Calculated properties

With LAK, we obtain for Mn2ZrTiO6 (space group R3) a calculated Eg^dir of 1.353 eV.